According to transition-state theory on HSE06-D3(BJ)//r2SCAN+rVV10, the reaction Si2H5* → SiH2* + SiH3* (decomposition of an adsorbed fragment; the group's SiH3 moves to a surface Ge atom that is bonded to its site, and its Si atom bonds to a surface Ge atom that is bonded to its site) at neighbouring atoms of two dimers in one row (Ge-Si2H5 and Ge-H) on otherwise clean Ge(001)-(2×1) surface (A = 2.56 nm² per surface cell) (remark: r2SCAN+rVV10 missed its lab check on barriers; a state with two lone dangling bonds may have a lower, spin-polarized form) has a log10(k/s⁻¹) at 300 °C of 8.2, a log10(k/s⁻¹) at 400 °C of 8.9 and a log10(k/s⁻¹) at 500 °C of 9.4.
At the transition-state theory on HSE06-D3(BJ)//r2SCAN+rVV10 level, the reaction O-H* + O-GaCl2* → (O)2GaCl* + HCl (later ligand exchange; following O-H* + GaCl3 → O-GaCl2* + HCl; the grafted Ga is bonded to one O and one OH of the surface) on amorphous SiO2 with a surface OH density of 4.1 nm⁻² (in-plane supercell area of 1.45 nm²) (remark: r2SCAN+rVV10 missed its lab check on barriers; one patch of a glass that a learned potential made; the products lie above the transition state) shows a log10 of the barrier-crossing rate constant (k in s⁻¹) at 100 °C of -5.4, a log10 of the barrier-crossing rate constant (k in s⁻¹) at 200 °C of -1.4, a log10 of the barrier-crossing rate constant (k in s⁻¹) at 300 °C of 1.2 and a log10 of the barrier-crossing rate constant (k in s⁻¹) at 400 °C of 3.0.
At the transition-state theory on rev-vdW-DF2//r2SCAN+rVV10 level, the etch step CCl4(g) → CCl3 (on 1 Ir) + Cl (on 1 Ir), where the CCl3 is held only through its Cl, with no bond from its C to the surface (CCl4 breaking its C-Cl bond) on (110)-oriented IrO2 with a clean surface (surface area of 1.20 nm² per cell) (remark: not checked against measurements) shows a base-10 logarithm of the forward rate constant in s⁻¹ at 25 °C, with the adsorbed state as the initial state of 10.4, a base-10 logarithm of the forward rate constant in s⁻¹ at 250 °C, with the adsorbed state as the initial state of 11.6 and a base-10 logarithm of the forward rate constant in s⁻¹ at 600 °C, with the adsorbed state as the initial state of 12.3.
At the transition-state theory on rev-vdW-DF2//r2SCAN+rVV10 level, the reaction N-H* + N-AlMe(OiPr)* → (N)2Al(OiPr)* + CH4 (later ligand exchange; following N-H* + AlMe2(OiPr) → N-AlMe(OiPr)* + CH4; the grafted Al is bonded to one N and two NH2 of the surface) on β-Si3N4(0001) functionalized with 6.0 NH2 and 6.0 NH per square nanometer (in-plane supercell area of 1.50 nm²) (remark: r2SCAN+rVV10 missed its lab check on barriers; a higher saddle may lie on the way; other bonds change too) shows a log10 of the barrier-crossing rate constant (k in s⁻¹) at 100 °C of 1.0, a log10 of the barrier-crossing rate constant (k in s⁻¹) at 200 °C of 3.6, a log10 of the barrier-crossing rate constant (k in s⁻¹) at 300 °C of 5.3 and a log10 of the barrier-crossing rate constant (k in s⁻¹) at 400 °C of 6.5.
At the transition-state theory on HSE06-D3(BJ)//r2SCAN+rVV10 level, the reaction O-H* + SiMe3(NHSiMe3) → O-SiMe3* + SiMe3(NH2) (first ligand exchange) on amorphous InGaZnO4 with 6.9 OH per nm² (1.16 nm² cell) (remark: r2SCAN+rVV10 missed its lab check on barriers; one patch of a glass that a learned potential made) shows a log_10 k(100 °C) for barrier crossing by the adsorbed reactant (k in s⁻¹) of -5.4, a log_10 k(200 °C) for barrier crossing by the adsorbed reactant (k in s⁻¹) of -1.8, a log_10 k(300 °C) for barrier crossing by the adsorbed reactant (k in s⁻¹) of 0.6 and a log_10 k(400 °C) for barrier crossing by the adsorbed reactant (k in s⁻¹) of 2.2.
According to transition-state theory on r2SCAN+rVV10, the reaction O-H* + WCl5 → O-WCl4* + HCl (first ligand exchange) on m-HfO2(-111) surface with mixed hydroxylation, 2.3 bridging and 2.3 terminal OH per nm² (A = 1.31 nm² per surface cell) (remark: this method missed its lab check on barriers; a higher saddle may lie on the way; other bonds change too) has a base-10 logarithm of the rate constant (s⁻¹) at 100 °C, with the adsorbed state as the initial state of -4.9, a base-10 logarithm of the rate constant (s⁻¹) at 200 °C, with the adsorbed state as the initial state of -1.0, a base-10 logarithm of the rate constant (s⁻¹) at 300 °C, with the adsorbed state as the initial state of 1.5 and a base-10 logarithm of the rate constant (s⁻¹) at 400 °C, with the adsorbed state as the initial state of 3.3.
At the transition-state theory on r2SCAN+rVV10 level, the reaction CCTBA → CO* + C11H10Co2O5* (dissociative adsorption) on clean Co(0001) (A = 0.84 nm² per surface cell) (remark: this method missed its lab check on barriers; crowded by its periodic images) shows a base-10 logarithm of the rate constant (s⁻¹) at 100 °C, with the adsorbed state as the initial state of 7.0, a base-10 logarithm of the rate constant (s⁻¹) at 200 °C, with the adsorbed state as the initial state of 8.3, a base-10 logarithm of the rate constant (s⁻¹) at 300 °C, with the adsorbed state as the initial state of 9.1 and a base-10 logarithm of the rate constant (s⁻¹) at 400 °C, with the adsorbed state as the initial state of 9.7.
At the transition-state theory on r2SCAN+rVV10 level, the reaction N-AlEt2* + NH2 → N-AlEt(CH2CH2)* + NH3 (hydrogen abstraction by a radical; following N-H* + AlEt3 → N-AlEt2* + C2H6; the grafted Al is bonded to one N and one NH2 of the surface) on AlN(10-10) with every surface Al capped by one NH2 and every surface N by one H (in-plane supercell area of 0.93 nm²) (remark: not checked against measurements) shows a log_10 k(300 °C) for barrier crossing by the adsorbed reactant (k in s⁻¹) of 11.2 and a log_10 k(400 °C) for barrier crossing by the adsorbed reactant (k in s⁻¹) of 11.5.
According to transition-state theory on RPBE//r2SCAN+rVV10, the reaction NH2* + H2O2 → OOH* + NH3 (surface group's replacement) on GaN(10-10), with one NH2 on each top Ga and one H on each top N (0.99 nm² cell) (remark: not checked against measurements) has a log_10 k(300 °C) for barrier crossing by the adsorbed reactant (k in s⁻¹) of 3.1.
According to transition-state theory on ωB97M-V//r2SCAN+rVV10, the ligand transfer F* + B(CH3)3 → CH3* + BF(CH3)2, which hands CH3 to a top Ga atom (originally bonded to 3 F and 2 O) on fluorinated β-Ga2O3(010), with 11.6 F per nm² (1.37 nm² cell) (remark: r2SCAN+rVV10 missed its lab check on barriers; the surface is metastable, as it has a lower form) has a base-10 logarithm of the forward rate constant in s⁻¹ at 150 °C, with the adsorbed state as the initial state of 8.0, a base-10 logarithm of the forward rate constant in s⁻¹ at 250 °C, with the adsorbed state as the initial state of 8.8 and a base-10 logarithm of the forward rate constant in s⁻¹ at 350 °C, with the adsorbed state as the initial state of 9.4.
According to transition-state theory on rev-vdW-DF2//r2SCAN+rVV10, the reaction O-TaCl4* + H2O → O-TaCl3(OH)* + HCl (co-reactant's ligand exchange; following O-H* + TaCl5 → O-TaCl4* + HCl; the grafted Ta is bonded to one O of the surface; one surface proton has also moved) on amorphous Ta2O5 with a surface OH density of 4.7 nm⁻² (in-plane supercell area of 1.27 nm²) (remark: r2SCAN+rVV10 missed its lab check on barriers; one patch of a glass that a learned potential made; the barrier may be largely the molecule's release from another site; the products lie above the transition state; the reference surface relaxed to a lower form) has a log_10 k(400 °C) for barrier crossing by the adsorbed reactant (k in s⁻¹) of 5.9.
At the transition-state theory on r2SCAN+rVV10 level, the etch step O2(g) → 2 O (each on 1 Ti) (O2 breaking its O-O bond) on (100)-oriented TiN with a clean surface (surface area of 1.16 nm² per cell) (remark: not checked against measurements) shows a base-10 logarithm of the forward rate constant in s⁻¹ at 25 °C, with the adsorbed state as the initial state of 9.9, a base-10 logarithm of the forward rate constant in s⁻¹ at 250 °C, with the adsorbed state as the initial state of 11.4 and a base-10 logarithm of the forward rate constant in s⁻¹ at 600 °C, with the adsorbed state as the initial state of 12.2.
At the transition-state theory on RPBE//r2SCAN+rVV10 level, the reaction CH3* + H* → CH4(g) (recombinative desorption) at facing atoms of two dimer rows (Ge-CH3 and Sn-H) on H-terminated Ge(001)-(2×1) except at the reaction site (A = 2.56 nm² per surface cell) (remark: r2SCAN+rVV10 missed its lab check on barriers) shows a log10(k/s⁻¹) at 300 °C of -3.7, a log10(k/s⁻¹) at 400 °C of -1.2 and a log10(k/s⁻¹) at 500 °C of 0.7.
According to transition-state theory on rev-vdW-DF2//r2SCAN+rVV10, the reaction H* + H* → H2(g) (recombinative desorption) at two top atoms that face each other across a trough (In-H and As-H) on otherwise clean InAs(110) (1.57 nm² cell) (remark: r2SCAN+rVV10 missed its lab check on barriers) has a log10(k/s⁻¹) at 400 °C of 9.6, a log10(k/s⁻¹) at 550 °C of 10.2 and a log10(k/s⁻¹) at 700 °C of 10.6.
According to transition-state theory on RPBE//r2SCAN+rVV10, the etch step *TaF2 + *F → TaF3(g) (the Ta is an adatom, and takes F from the terrace) on Ta(110) whose terrace holds 7.3 F atoms per nm² (surface area of 1.23 nm² per cell) (remark: not checked against measurements; the products lie above the transition state) has a log10(k/s⁻¹) for barrier crossing at 25 °C of -1.4, a log10(k/s⁻¹) for barrier crossing at 250 °C of 4.9 and a log10(k/s⁻¹) for barrier crossing at 600 °C of 8.2.
At the transition-state theory on HSE06-D3(BJ)//r2SCAN+rVV10 with a ωB97M-V cluster correction level, the etch step (*Si)2(*SiH)SiH + HCl(g) → (*Si)2SiHCl + *SiH2 (HCl breaking the Si-Si dimer bond; biaxially strained by +2%) on Si(100)-(2×1), with one H on each dimer atom (1.23 nm² cell) (remark: r2SCAN+rVV10 missed its lab check on barriers) shows a log10 of the forward rate constant (s⁻¹) at 25 °C, starting from the adsorbed reactant of -13.9 and a log10 of the forward rate constant (s⁻¹) at 250 °C, starting from the adsorbed reactant of -2.8.
According to transition-state theory on r2SCAN+rVV10, the reaction Si2H5* → SiH2* + SiH3* (decomposition of an adsorbed fragment; the group's SiH3 moves to a surface Ge atom that is three or more bonds from its site, and its Si atom bonds to a surface Ge atom that is two bonds from its site) at the two atoms of one dimer (Ge-Si2H5 and Ge-H) on otherwise clean Si(001)-2×1, with its top layer of Ge (2.36 nm² cell) (remark: this method missed its lab check on barriers; a lower path may exist; a state with two lone dangling bonds may have a lower, spin-polarized form; the reference surface relaxed to a lower form) has a log10(k/s⁻¹) at 600 °C of -0.3.
At the transition-state theory on r2SCAN+rVV10 level, the etch step CH3Cl(g) → CH3 (on 3 W) + Cl (on 3 W) (CH3Cl breaking its C-Cl bond) on W-terminated WC(0001) slab, bare (surface area of 0.88 nm² per cell) (remark: not checked against measurements) shows a base-10 logarithm of the forward rate constant in s⁻¹ at 25 °C, with the adsorbed state as the initial state of 9.7, a base-10 logarithm of the forward rate constant in s⁻¹ at 250 °C, with the adsorbed state as the initial state of 11.3 and a base-10 logarithm of the forward rate constant in s⁻¹ at 600 °C, with the adsorbed state as the initial state of 12.2.
At the transition-state theory on rev-vdW-DF2//r2SCAN+rVV10 level, the reaction GaCl3(g) → GaCl2* + Cl* (dissociative adsorption; GaCl2 goes to the In atom and Cl to the N atom) at two top atoms that face each other across a trough (bare In and bare N) on clean InN(10-10) (1.61 nm² cell) (remark: r2SCAN+rVV10 missed its lab check on barriers; a carrier lies partly on the slab's underside) shows a base-10 logarithm of the rate constant (s⁻¹) at 400 °C, with the adsorbed state as the initial state of -1.0, a base-10 logarithm of the rate constant (s⁻¹) at 550 °C, with the adsorbed state as the initial state of 1.6 and a base-10 logarithm of the rate constant (s⁻¹) at 700 °C, with the adsorbed state as the initial state of 3.4.
At the transition-state theory on HSE06-D3(BJ)//r2SCAN+rVV10 level, the ligand transfer O* + TaF5 → O-TaF4* + F*, which hands F to a top In atom (originally bonded to 5 O) on adsorbate-free In2O3(111) (bixbyite) (surface area of 1.78 nm² per cell) (remark: not checked against measurements; a higher saddle may lie on the way; the barrier may be largely the molecule's release from another site; the ligand ends on another atom) shows a base-10 logarithm of the forward rate constant in s⁻¹ at 150 °C, with the adsorbed state as the initial state of -0.6, a base-10 logarithm of the forward rate constant in s⁻¹ at 250 °C, with the adsorbed state as the initial state of 2.1 and a base-10 logarithm of the forward rate constant in s⁻¹ at 350 °C, with the adsorbed state as the initial state of 3.9.
At the transition-state theory on r2SCAN+rVV10 level, the reaction O-H* + NbF5 → O-NbF4* + HF (first ligand exchange) on hydroxylated α-Al2O3(0001) (15.3 bridging OH nm⁻²) (in-plane supercell area of 1.37 nm²) (remark: this method missed its lab check on barriers; other bonds change too) shows a log_10 k(100 °C) for barrier crossing by the adsorbed reactant (k in s⁻¹) of 3.8, a log_10 k(200 °C) for barrier crossing by the adsorbed reactant (k in s⁻¹) of 5.5, a log_10 k(300 °C) for barrier crossing by the adsorbed reactant (k in s⁻¹) of 6.5 and a log_10 k(400 °C) for barrier crossing by the adsorbed reactant (k in s⁻¹) of 7.3.
According to transition-state theory on rev-vdW-DF2//r2SCAN+rVV10, the reaction C2H5* + H* → C2H6(g) (recombinative desorption) at two bonded surface atoms (In-C2H5 and P-H) on otherwise clean InP(110) (1.47 nm² cell) (remark: r2SCAN+rVV10 missed its lab check on barriers; a higher saddle may lie on the way) has a log10(k/s⁻¹) at 400 °C of 1.2, a log10(k/s⁻¹) at 550 °C of 3.4 and a log10(k/s⁻¹) at 700 °C of 4.9.
According to transition-state theory on rev-vdW-DF2//r2SCAN+rVV10, the etch step *OH + *OH → *O + H2O(g) (H2O forming from OH and a neighbouring OH; once the site has reacted with 2 HBr) on pristine (101) facet of anatase TiO2 (simulation cell of 1.16 nm²) (remark: not checked against measurements; the initial surface may have a lower form; the products lie above the transition state) has a log10 of the barrier-crossing rate constant in s⁻¹ at 25 °C of 0.5, a log10 of the barrier-crossing rate constant in s⁻¹ at 250 °C of 5.6 and a log10 of the barrier-crossing rate constant in s⁻¹ at 600 °C of 8.2.
According to transition-state theory on r2SCAN+rVV10, the reaction CCTBA → CO* + C11H10Co2O5* (dissociative adsorption) on clean Cu(111) (A = 0.88 nm² per surface cell) (remark: this method missed its lab check on barriers) has a base-10 logarithm of the rate constant (s⁻¹) at 100 °C, with the adsorbed state as the initial state of 9.8, a base-10 logarithm of the rate constant (s⁻¹) at 200 °C, with the adsorbed state as the initial state of 10.4, a base-10 logarithm of the rate constant (s⁻¹) at 300 °C, with the adsorbed state as the initial state of 10.8 and a base-10 logarithm of the rate constant (s⁻¹) at 400 °C, with the adsorbed state as the initial state of 11.1.
According to transition-state theory on r2SCAN+rVV10, the reaction S-H* + AlMe3 → S-AlMe2* + CH4 (first ligand exchange) on sphalerite-type ZnS(110) carrying one H2S per surface Zn atom, one in three dissociated to SH and H (A = 1.22 nm² per surface cell) (remark: this method missed its lab check on barriers; the reference surface relaxed to a lower form) has a base-10 logarithm of the rate constant (s⁻¹) at 100 °C, with the adsorbed state as the initial state of 9.8, a base-10 logarithm of the rate constant (s⁻¹) at 200 °C, with the adsorbed state as the initial state of 10.3, a base-10 logarithm of the rate constant (s⁻¹) at 300 °C, with the adsorbed state as the initial state of 10.7 and a base-10 logarithm of the rate constant (s⁻¹) at 400 °C, with the adsorbed state as the initial state of 10.9.
According to transition-state theory on RPBE//r2SCAN+rVV10, the etch step *NbF + *F → NbF2(g) (the Nb is an adatom, and takes F from the terrace) on Nb(110) whose terrace holds 3.3 F atoms per nm² (surface area of 1.23 nm² per cell) (remark: not checked against measurements; a higher saddle may lie on the way; the products lie above the transition state) has a log10(k/s⁻¹) for barrier crossing at 25 °C of 7.4, a log10(k/s⁻¹) for barrier crossing at 250 °C of 9.8 and a log10(k/s⁻¹) for barrier crossing at 600 °C of 11.1.
According to transition-state theory on ωB97M-V//r2SCAN+rVV10, the reaction O-TaCl4* + H2O → O-TaCl3(OH)* + HCl (co-reactant's ligand exchange; following O-H* + TaCl5 → O-TaCl4* + HCl; the grafted Ta is bonded to two O of the surface; one surface proton has also moved) on hydroxylated (0001) surface of hexagonal La2O3 with 10.0 OH groups per nm² (A = 1.20 nm² per surface cell) (remark: r2SCAN+rVV10 missed its lab check on barriers; a lower path may exist; the products lie above the transition state; the saddle may be that of another motion) has a base-10 logarithm of the rate constant (s⁻¹) at 300 °C, with the adsorbed state as the initial state of 8.2 and a base-10 logarithm of the rate constant (s⁻¹) at 400 °C, with the adsorbed state as the initial state of 9.0.